[HSE] aluminium nitride (AlN), S–Ge defect pair (S(N)–Ge(Al)), charge +1, spin 1/2, about Cs symmetry, nucleus: Al with 4 N at 1.88 to 1.90 Å, 4.92 Å from the atom with the most spin, mean of 2 alike (remark: this charge is never the stable one): aluminum-27 nuclear quadrupole coupling eQV_zz/h = 1.75 MHz, quadrupolar asymmetry parameter η_Q = 0.14, Voronoi spin population of the atom = 0.005 electrons, PAW-sphere s spin population of the atom = 0.002 electrons, net p-electron spin within the atom's projector augmented-wave sphere = 0.002 electrons